Task: estimate the RPBE result for intermetallic Li2PtSn(110) [F-43m].
Answer: Ead of H using RPBE -0.01 eV

Q: What does r2SCAN give for MgAl4N4 (magnesium aluminum nitride) [R-3m]?
A: The B0 is 171 GPa.

Task: estimate the HSE06 result for GeSi [P-3m1].
Answer: theoretical E_gap 0.7 eV
Experiment gives Si0.5Ge0.5 (alloy, amorphous) an optical gap of 1.43 eV (film, hydrogenated a-Si,Ge:H, about 50 at.% Ge, magnetron sputtered, Tauc plot).

Task: estimate the r2SCAN+rVV10 result for SnP2S7(001) [C2].
Answer: IE (semilocal DFT) 6.47 eV and electron affinity at the semilocal level 4.65 eV

Q: What does r2SCAN give for RbZn4SbTe3O16 [P2/m]?
A: The formation enthalpy is -1.4 eV atom⁻¹.

Q: What does r2SCAN give for Cs3Ti8O8N4 [P-3m1]?
A: The V/N is 13 Å^3/atom.

Task: estimate the r2SCAN+rVV10 result for a (102)-oriented surface of Zn3WO6 (zinc tungsten oxide) [P-421m].
Answer: IE (semilocal DFT) 7.24 eV and electron affinity at the semilocal level 4.93 eV

Q: What does r2SCAN+rVV10 give for InGa2AlO6 (indium gallium aluminum oxide) [Pna21]?
A: The splitting between the lowest and next conduction bands at the conduction band minimum is 2.36 eV, the closest approach in energy of the top valence band to the next lower band around the VBM is 0.00 eV, the lowest hole effective mass in any crystal direction is 13.10 m_0, the largest principal effective mass of holes is 18.71 m_0, the abs(Ev↑ − Ev↓) is 0.00 eV and the VB1–VB2 splitting at the VBM is 0.05 eV.

Q: What does r2SCAN+rVV10, against HSE06's band edges give for the point defect P_S in YAuS2 (yttrium gold sulfide) [R-3m]?
A: The position of the defect's donor level below E_CBM is 2.20 eV, the acceptor transition level of the dopant relative to the valence-band maximum is 0.98 eV and the distance of the deepest charge transition level from the closer band edge is 0.98 eV.

Q: What does r2SCAN give for NaSr6Nb16O32 [Pmm2]?
A: The V/N is 14 Å^3/atom.

Task: estimate the r2SCAN+rVV10 result for Sc2Te3 (scandium telluride) [Fddd].
Answer: formation enthalpy -1.4 eV atom⁻¹

Q: What does PBE0 give for Ac2SiO5 [P21/c]?
A: The theoretical Eg (direct) is 6.27 eV, the bandgap calculated with spin–orbit coupling (SOC) is 6.13 eV, the D_calc is 7.29 g/cm^3 and the formation energy with respect to competing phases is -52 meV/atom.